First-principles data

Within hybrid DFT (HSE06), BaSrNi$_{2}$Ru$_{2}$Ge$_{4}$ (space group #21) (keeping the BaCaNi$_{2}$Ru$_{2}$Ge$_{4}$ lattice) is found to have a DOS near E$_{F}$ (about ±0.2 eV) of 0.267 states/eV per atom.
Within rVV10, Ti$_{3}$S$_{4}$Se$_{2}$ (space group #156) is found to have a DOS near E$_{F}$ (about ±0.2 eV) of 0.252 states/eV per atom.
TiVTaC$_{3}$ (space group #44) was studied in DFT-PBEsol, where its DOS near E$_{F}$ (about ±0.2 eV) equals 0.383 states/eV per atom, its isotropic shear modulus μ (Hill approximation) equals 218.4 GPa, its E$_{Hill}$ equals 530.1 GPa, its ħω_p (directional average) equals 5.347 eV, its direction-averaged ρλ equals 9.600 10⁻¹⁶ Ω m² and its Poisson's ratio (Voigt–Reuss–Hill average) equals 0.214.
Within PBEsol+SOC, Au$_{3}$Pd (space group #194) is found to have a DOS near E$_{F}$ (about ±0.2 eV) of 0.343 states/eV per atom.
Ca$_{3}$ZnAl$_{3}$In$_{2}$ (space group #189) was studied in HSEsol, where its DOS near E$_{F}$ (about ±0.2 eV) equals 0.310 states/eV per atom.
Within DFT (r2SCAN), zirconium monosulfide (space group #129) ((001) plane strained biaxially by -1%) is found to have a DOS near E$_{F}$ (about ±0.2 eV) of 0.662 states/eV per atom, an average v$_{F}$ of 4.461 10⁵ m/s, an E$_{strain}$ of 3.370 meV/atom and a mean in-plane stress σ$_{∥}$ (positive = tensile) of -2.805 GPa.
Pt$_{2}$S$_{2}$SeTe (space group #6) (under +2.25% shear between [010] and [100]) was studied in LAK, where its DOS near E$_{F}$ (about ±0.2 eV) equals 0.130 states/eV per atom.
Within hybrid DFT (HSE06), Ta$_{4}$Cr (space group #166) is found to have a DOS near E$_{F}$ (about ±0.2 eV) of 0.806 states/eV per atom.